{"formula": "Zn2SnO4 (P4122) with 6.25% of the Sn atoms replaced by Ta (7.7×10²⁰ cm⁻³)", "case": "periodic array of neutral dopants, at the undoped r2SCAN lattice, site symmetry 2", "xc": "r²SCAN", "remark": "not checked against measurements", "mean nearest-neighbor distance of Ta [Å]": 2.010, "shortest nearest-neighbor distance of Ta [Å]": 1.918, "longest nearest-neighbor distance of Ta [Å]": 2.111, "displacement of Ta from the lattice site [Å]": 0.08, "mean nearest-neighbor distance of the replaced atom in the undoped host [Å]": 2.076}